Computed values

CaScLiS3 (C2/m) | WC | electron effective mass: 0.47 m_e
BaScSiF (P4/nmm) | DFT (PBEsol) | electron effective mass: 2.32 m_e
CaO3 (Aea2) | DFT-LDA | electron effective mass: 1.34 m_e
HgZn3S2Se2 (Cmm2) | DFT-LDA | electron effective mass: 0.09 m_e
Na2HOCl (P21/m) | r²SCAN+D3(BJ)-ATM | electron effective mass: 0.44 m_e
B3GaN4 (P3m1) | DFT-LDA | electron effective mass: 0.58 m_e
SrY2O4 (Fd-3m) | DFT (PBEsol) | electron effective mass: 0.44 m_e
Pt4S7Te (R3m) | optB88-vdW | electron effective mass: 0.35 m_e
Li5VO5 (C2/m) | r2SCAN meta-GGA (remark: doubtful) | electron effective mass: 1.30 m_e
RbMgZnBO3Br2 (R3) | LDA+U | electron effective mass: 0.41 m_e
In2Ga3AsP4 (Imm2) | EV93 | electron effective mass: 0.11 m_e
Sr2Sc2O5 (P4/mmm) | r²SCAN+D3(BJ) | electron effective mass: 0.75 m_e
Y4AlGa3O12 (P-1) | DFT (PBEsol) | electron effective mass: 0.49 m_e
AlVO4 (aluminium orthovanadate) (C2/m) | DFT (PBEsol) (remark: doubtful) | electron effective mass: 2.16 m_e
KTlTeSe4 (Cm) | r2SCAN meta-GGA | electron effective mass: 0.30 m_e
LaYBi2O4Se2 (Amm2) | MVS | electron effective mass: 0.32 m_e